| formula | symmetry | case | method | remark | result |
|---|---|---|---|---|---|
| Al$_3$NiCoRh | P3m1, no. 156 | - | DFT (LDA) | - | average DOS within approximately ±0.4 eV of the Fermi level 0.575 states/eV per atom; largest local magnetic moment (spin contribution) 0.000 Bohr magnetons |
| Ir2Si | Fm-3m | Pb substituting for Si, 1 in 8 | DFT-HSE06 | - | average DOS within approximately ±0.4 eV of the Fermi level 0.584 states/eV per atom |
| Al$_2$Pd | Fm$\bar{3}$m, no. 225 | - | DFT (LDA) | doubtful | average DOS within approximately ±0.4 eV of the Fermi level 0.347 states/eV per atom |
| ZrFe10Si2 | C2/m | Sn substituting for Si, 1 in 4 | SOGGA | - | average DOS within approximately ±0.4 eV of the Fermi level 0.933 states/eV per atom; spin polarization near the Fermi level -12.61 %; M$_{tot}$ per cell 38.37 Bohr magnetons; largest local magnetic moment (spin contribution) 2.268 Bohr magnetons |
| Al$_3$Cu$_2$Ti | Pm, no. 6 | neutral vacancy on the Cu sublattice (V$_\text{Cu}$) (11-fold site), 24-atom host supercell | MS-B86bl | - | average DOS within approximately ±0.4 eV of the Fermi level 0.436 states/eV per atom |
| TaMoCuAl8 | Cm | neutral Cu-on-Al antisite (next to 7 Al, 3 Cu and 2 Mo), 33-atom cell | DFT-HSE06 | doubtful: the average over energy may be far from the value at the Fermi level itself, and can even change the other way | average DOS within approximately ±0.4 eV of the Fermi level 0.197 states/eV per atom |
| L12 InAg$_3$ | - | substitutional Mg impurity at the In site (Mg$_\text{In}$), 1-in-8 replacement | DFT-r2SCAN | - | average DOS within approximately ±0.4 eV of the Fermi level 0.287 states/eV per atom |
| SnIn$_3$AuSb | Pmm2, no. 25 | - | DFT-HSE06 | - | average DOS within approximately ±0.4 eV of the Fermi level 0.442 states/eV per atom |
| L12 Co$_3$Ta | Pm$\bar{3}$m, no. 221 | substitutional Ag impurity at the Co site (Ag$_\text{Co}$), 1-in-24 replacement | DFT-HSE06 | - | average DOS within approximately ±0.4 eV of the Fermi level 0.396 states/eV per atom |
| Sr$_4$SbTe$_3$ | Pm$\bar{3}$m, no. 221 | substitutional Pb impurity at the Sb site (Pb$_\text{Sb}$), 1-in-4 replacement | DFT-HSE06 | - | average DOS within approximately ±0.4 eV of the Fermi level 0.369 states/eV per atom |
| SnGe$_5$ | P$\bar{3}$m1, no. 164 | neutral Sn self-interstitial (Sn$_\text{i}$), 36-atom host supercell | DFT-HSE06 | doubtful: the cell, or its vacuum, may be too small for this result | average DOS within approximately ±0.4 eV of the Fermi level 0.148 states/eV per atom |
| Hf2Nb2VC5 | R-3m | Ta substituting for Nb, 1 in 8 | BEEF-vdW | doubtful: the cells may differ in a second way, such as a distortion that only some of them made, so their differences needn't come from the stated change | average DOS within approximately ±0.4 eV of the Fermi level 0.292 states/eV per atom |
| CuCaO$_2$ | P4/mmm, no. 123 | - | DFT-HSE06 | - | average DOS within approximately ±0.4 eV of the Fermi level 0.142 states/eV per atom |
| NiAl3 | Pnma | Pt substituting for Ni, 1 in 8 | DFT-HSE06 | - | average DOS within approximately ±0.4 eV of the Fermi level 0.232 states/eV per atom |
| CuRhMg$_5$ | C2/m, no. 12 | - | DFT-PBEsol | - | average DOS within approximately ±0.4 eV of the Fermi level 0.408 states/eV per atom |
| NbRb$_2$F$_6$ | P$\bar{3}$m1, no. 164 | - | DFT-HSE06 | - | average DOS within approximately ±0.4 eV of the Fermi level 0.275 states/eV per atom |
| Ru$_4$V$_3$Sc | P4/mmm, no. 123 | - | rMS-RPBEl | - | average DOS within approximately ±0.4 eV of the Fermi level 1.164 states/eV per atom |
| Y8CN3 | R-3m | neutral C vacancy, 48-atom cell | DFT-HSE06 | - | average DOS within approximately ±0.4 eV of the Fermi level 0.567 states/eV per atom |
| AgPdRb$_2$F$_6$ | I4/mmm, no. 139 | substitutional Ba impurity at the Rb site (Ba$_\text{Rb}$), 1-in-6 replacement | vdW-DF | - | average DOS within approximately ±0.4 eV of the Fermi level 0.328 states/eV per atom |
| IrAl3 | P63/mmc | - | PBEsol+SOC | - | average DOS within approximately ±0.4 eV of the Fermi level 0.238 states/eV per atom |
| Al$_2$Au$_4$Mn | I4/mmm, no. 139 | - | DFT-r2SCAN | doubtful: it relaxed to a cell whose proportions differ from the given one's by over 8% | average DOS within approximately ±0.4 eV of the Fermi level 0.335 states/eV per atom; largest local magnetic moment (spin contribution) 4.042 Bohr magnetons |
| UCuPO | P4/nmm | Mn substituting for Cu, 1 in 8 | DFT-PBEsol | - | average DOS within approximately ±0.4 eV of the Fermi level 1.280 states/eV per atom; spin polarization near the Fermi level 68.14 %; M$_{tot}$ per cell 16.67 Bohr magnetons; largest local magnetic moment (spin contribution) 1.488 Bohr magnetons |
| Ga$_2$In$_3$Te$_5$ | C2/m, no. 12 | - | DFT-r2SCAN | - | average DOS within approximately ±0.4 eV of the Fermi level 0.405 states/eV per atom |
| W2MoSiC4 | P3m1 | N substituting for C (next to 3 Mo and 1 W), 1 in 16 | DFT-PBEsol | - | average DOS within approximately ±0.4 eV of the Fermi level 0.467 states/eV per atom |
| PtTiBa | P4/nmm, no. 129 | substitutional Au impurity at the Pt site (Au$_\text{Pt}$), 1-in-8 replacement | DFT (LDA) | - | average DOS within approximately ±0.4 eV of the Fermi level 1.111 states/eV per atom |
| Ti6TaSiC4 | P-6m2 | Sc substituting for Ta, 1 in 4 | HSE03 | - | average DOS within approximately ±0.4 eV of the Fermi level 0.365 states/eV per atom |
| AlCu$_2$Ta | P4mm, no. 99 | neutral Al-on-Ta antisite defect (Al$_\text{Ta}$), 32-atom host supercell | DFT (LDA) | - | average DOS within approximately ±0.4 eV of the Fermi level 0.405 states/eV per atom |
| GaPdY$_2$ | Fm$\bar{3}$m, no. 225 | - | SG4 | - | average DOS within approximately ±0.4 eV of the Fermi level 0.666 states/eV per atom |
| Rh$_5$Mg$_2$B$_2$Ge | P4/mbm, no. 127 | substitutional Ga impurity at the Ge site (Ga$_\text{Ge}$), 1-in-4 replacement | DFT-r2SCAN | - | average DOS within approximately ±0.4 eV of the Fermi level 0.221 states/eV per atom |
| TiYMg$_6$ | P4/mmm, no. 123 | substitutional Sc impurity at the Y site (Sc$_\text{Y}$), 1-in-4 replacement | DFT-PBEsol | doubtful | average DOS within approximately ±0.4 eV of the Fermi level 0.838 states/eV per atom; M$_{tot}$ per cell 7.321 Bohr magnetons |
| In$_2$Pt | Fm$\bar{3}$m, no. 225 | substitutional Pb impurity at the In site (Pb$_\text{In}$), 1-in-16 replacement | DFT-PBEsol | - | average DOS within approximately ±0.4 eV of the Fermi level 0.426 states/eV per atom |
| D022 vanadium trialuminide | I4/mmm, no. 139 | substitutional Pt impurity at the Al site (Pt$_\text{Al}$) (site 1 of 2), 1-in-27 replacement | DFT-PBEsol | - | average DOS within approximately ±0.4 eV of the Fermi level 0.460 states/eV per atom |